non-crystalline InGaZnO$_{4}$, O atom (bonded to 2 In and 1 Ga; 3.09 Å from the defect) at an O vacancy (charge 0; the missing O was bonded to 2 In and 1 Ga; nearest metals In at 1.4 Å, Ga at 1.7 Å, In at 2.2 Å, Ga at 3.7 Å and Ga at 3.7 Å) | HSE06 on r2SCAN geometries (remark: such values missed their lab check; a learned potential made the glass) | quadrupole coupling C_Q of ¹⁷O 5.48 MHz